DFT results

1. Sc_i in amorphous Si2N2O, charge +1, mean over cells: r²SCAN (remark: a learned potential made the glass) QTAIM charge of Sc at the transition state of migration 1.90 e, total magnetization at the diffusion saddle point 0.0 μB, d_min(Sc–X), X = any atom, migration saddle point 2.04 Å, transition-state strain energy of the glass matrix for migration 5.31 eV
2. bare tetragonal SrTiO3(001), TiO2-ended, ordered monolayer of the thiol C10H5F17S (R-SH → RS* + H*, R = 1H,1H,2H,2H-perfluorodecyl, H* on a surface anion), 2.2 molecules per nm², 2 per cell: optB88-vdW on rev-vdW-DF2 geometries (remark: not checked against measurements) ΔE_rxn per molecule (vs uncoated surface + gas, negative if favourable) -2.27 eV
3. one excess Ir atom in organosilicate low-k dielectric (SiCOH) with 1/4 of bridges as CH2, charge +1, mean over cells: r²SCAN (remark: not checked against measurements; the glass is a bond-switching model; a saddle is unconfirmed; a lower path may be missing) Em for migration 10 Å away from the lowest-energy site 4.07 eV
4. Ru(CH3CH(CH2)CH3)Cl(CO)3(ad) + H(ad) → RuCl(CO)3(ad) + CH3CH(CH3)CH3(ad) (RuAl(110) slab, Al/Ru termination): harmonic transition-state theory on optB88-vdW//rev-vdW-DF2 (remark: the same calculation in rev-vdW-DF2 missed its lab check on barriers; a ligand is bound by another atom than usual; a much lower path may exist) log10(kf/s⁻¹) at 200 °C, per site at unit coverages -2.3, log10(kf/s⁻¹) at 300 °C, per site at unit coverages 0.6, log10(kf/s⁻¹) at 400 °C, per site at unit coverages 2.6